When In1 N4 Sc2 Y1 (I4/mmm) (uniaxially strained by -1.6% along [110]) is calculated with PBE, the mean transverse strain ε$_{trans}$ is 0.362 %. When Au2 Fe2 Ga1 V7 (Pmmm) is calculated with PBE, the largest atomic spin magnetic moment is 1.970 Bohr magnetons. We ran GW (G0W0@PBE) on Ge1 In2 O7 Si1 (Cm) (biaxially strained by -1.5% in the (001) plane) and found that its calculated bandgap is 4.45 eV. When In1 Li1 O2 (R$\bar{3}$m) (under uniaxial strain of +1.5% in the [0001] direction, other dimensions fixed) is calculated with PBEsol (remark: without LO-TO splitting), the highest phonon wavenumber at q = 0 (without LO–TO splitting) is 480 cm⁻¹.